At the DFT (PBEsol) level, YRhAuAg in Pmmm, no. 47 (remark: without LO-TO splitting) shows a highest zone-center phonon of 195 cm⁻¹.